First-principles data

At the Boltzmann equation in r2SCAN level, K2Ni3S4 (Fddd) shows an average κL at 300 K (BTE, r2SCAN) of 2.17 W/(m·K).
At the Boltzmann equation in r2SCAN+D4 level, La2GeCl2 (R-3m) (temperature: 300) shows an average κL at 300 K (BTE, r2SCAN) of 5.07 W/(m·K).
According to Boltzmann equation in r2SCAN, Pd2O3F2 (C2/m, no. 12) (temperature: 300) has an average κL at 300 K (BTE, r2SCAN) of 28.81 W/(m·K) and an off-diagonal share of the lattice thermal conductivity at 300 K from r2SCAN Boltzmann transport of 0.0 %.
According to Boltzmann equation in r2SCAN, SrAl2SiO6 (Cmcm) (temperature: 300) has an average κL at 300 K (BTE, r2SCAN) of 19.41 W/(m·K).
At the Boltzmann equation in r2SCAN level, Pr2O2Te (I4/mmm) (temperature: 300) shows an average κL at 300 K (BTE, r2SCAN) of 7.36 W/(m·K), a lattice thermal conductivity along the least conductive direction at 300 K (r2SCAN) of 3.34 W/(m·K), a lattice thermal conductivity anisotropy κ_max/κ_min at 300 K (r2SCAN) of 2.8, a mode-averaged phonon linewidth normalized by frequency at 300 K with the r2SCAN meta-GGA of 1.3 % and an off-diagonal share of the lattice thermal conductivity at 300 K from r2SCAN Boltzmann transport of 1 %.
At the Boltzmann equation in r2SCAN level, CaRh2O4 (P2/m) (temperature: 300, grain: 20) shows an average κL at 300 K (BTE, r2SCAN) of 25.54 W/(m·K), a lowest directional κL at 300 K (r2SCAN, phonon BTE) of 7.35 W/(m·K), a highest-to-lowest directional ratio of lattice thermal conductivity κl at 300 K obtained by solving the BTE with r2SCAN force constants of 5.79, a ⟨Γ/ω⟩ (phonon BTE, r2SCAN, 300 K) of 0.7 %, an off-diagonal share of the lattice thermal conductivity at 300 K from r2SCAN Boltzmann transport of 1 % and a κL (r2SCAN, T = 300 K, grain size 20 nm) of 8.7 W/(m·K).
At the Boltzmann equation in r2SCAN level, MgInAlS4 (I-4, no. 82) shows an average κL at 300 K (BTE, r2SCAN) of 7.96 W/(m·K) and a ⟨Γ/ω⟩ (phonon BTE, r2SCAN, 300 K) of 1.1 %.
According to Boltzmann equation in r2SCAN, KAuO2 (Pmmm, no. 47) (temperature: 300) has an average κL at 300 K (BTE, r2SCAN) of 11.60 W/(m·K).
At the Boltzmann equation in r2SCAN level, Li3GaAs2 (Cmce) (temperature: 300, grain: 50) shows an average κL at 300 K (BTE, r2SCAN) of 4.98 W/(m·K), a lowest directional κL at 300 K (r2SCAN, phonon BTE) of 3.74 W/(m·K), a highest-to-lowest directional ratio of lattice thermal conductivity κl at 300 K obtained by solving the BTE with r2SCAN force constants of 1.56, a ⟨Γ/ω⟩ (phonon BTE, r2SCAN, 300 K) of 1.5 %, an off-diagonal share of the lattice thermal conductivity at 300 K from r2SCAN Boltzmann transport of 6 % and a κL (r2SCAN, T = 300 K, grain size 50 nm) of 2.7 W/(m·K).
According to Boltzmann equation in r2SCAN, Ca3Co(CN)3 (P63/m, no. 176) (temperature: 300) has an average κL at 300 K (BTE, r2SCAN) of 2.03 W/(m·K).
At the Boltzmann equation in r2SCAN level, KTm2PS2 (P-3m1) (temperature: 300) shows an average κL at 300 K (BTE, r2SCAN) of 5.33 W/(m·K), a lattice thermal conductivity along the least conductive direction at 300 K (r2SCAN) of 2.38 W/(m·K), a lattice thermal conductivity anisotropy κ_max/κ_min at 300 K (r2SCAN) of 2.9, a mode-averaged phonon linewidth normalized by frequency at 300 K with the r2SCAN meta-GGA of 1.2 % and an off-diagonal share of the lattice thermal conductivity at 300 K from r2SCAN Boltzmann transport of 2 %.
According to Boltzmann equation in r2SCAN, MgZnB2O5 (P-1) (temperature: 300) has an average κL at 300 K (BTE, r2SCAN) of 3.17 W/(m·K), a lattice thermal conductivity along the least conductive direction at 300 K (r2SCAN) of 2.13 W/(m·K), a lattice thermal conductivity anisotropy κ_max/κ_min at 300 K (r2SCAN) of 2.2, a mode-averaged phonon linewidth normalized by frequency at 300 K with the r2SCAN meta-GGA of 3.1 % and an off-diagonal share of the lattice thermal conductivity at 300 K from r2SCAN Boltzmann transport of 17 %.